At the GGA-PBEsol level, tetragonal Ba2 In1 O1 Sr1 (space group No. 123) shows a bulk elastic modulus of 38 GPa.
According to GGA-PBEsol, cubic Cu4 Mg1 Zr1 (space group No. 216) has a bulk elastic modulus of 131 GPa.
According to r2SCAN meta-GGA, monoclinic As1 In6 P2 Sb3 (space group No. 12) has a bulk elastic modulus of 65 GPa.
According to GGA-PBEsol, cubic Au1 Hf6 Sn1 (space group No. 200) has a bulk elastic modulus of 129 GPa.
At the SevenNet-0 (machine-learned potential) level, trigonal Cs1 F6 Pt1 Rb1 (space group No. 149) shows a bulk elastic modulus of 16 GPa.
According to PET-MAD-S 1.6 (machine-learned potential), cubic Ca1 Cu4 Rh1 (space group No. 216) has a bulk elastic modulus of 113 GPa.
According to PET-OMAD-S (machine-learned potential), hexagonal C2 Si1 Ta1 (space group No. 186) has a bulk elastic modulus of 200 GPa.
According to PET-OMAD-S (machine-learned potential), rhombohedral B2 In3 P2 Sb3 (space group No. 160) has a bulk elastic modulus of 55 GPa.
According to PET-OMat-S (machine-learned potential), orthorhombic Al3 Mg1 Zn2 (space group No. 65) has a bulk elastic modulus of 60 GPa.
According to GGA-PBEsol, cubic Li2 Pt1 Sb1 (space group No. 216) has a bulk elastic modulus of 90 GPa.
According to PET-OMat-S (machine-learned potential), rhombohedral Al3 Mo1 Sc2 (space group No. 166) has a bulk elastic modulus of 101 GPa.
At the SevenNet-0 (machine-learned potential) level, Fe2Ni2In (space group R-3m) shows a bulk elastic modulus of 140 GPa.